First-principles data

At the DFT (LDA) level, h-BN (P63/mmc) (-0.75% biaxial strain in the (0001) plane) shows a total energy per atom referenced to zero strain of 3.489 meV per atom and an avg. in-plane stress (+ = tension) of -8.640 GPa.
At the DFT-PBEsol level, NiAs2O4 (P42/mbc) shows a ΔE$_f$ of -1.10 eV/atom.